Computed values

Calculations on As on N's site in β-Si3N4 in P63/m (6h N site, neutral, As relaxed off the site, 1e20 defects/cm³) with PBEsol (partly with r²SCAN force constants) + T-matrix and Boltzmann transport (remark: the same calculation in r2SCAN missed its lab check; this method makes the pure crystal's conductivity far too high) yield a mean phonon-defect scattering rate at 2 THz (mass perturbation only) of 1.1 ns⁻¹, a mean phonon-defect scattering rate at 3 THz (mass perturbation only) of 15 ns⁻¹, a mean phonon-defect scattering rate at 4 THz (mass perturbation only) of 130 ns⁻¹, a mean phonon-defect scattering rate at 6 THz (mass perturbation only) of 100 ns⁻¹, a mean phonon-defect scattering rate at 8 THz (mass perturbation only) of 71 ns⁻¹ and a mean phonon-defect scattering rate at 12 THz (mass perturbation only) of 52 ns⁻¹.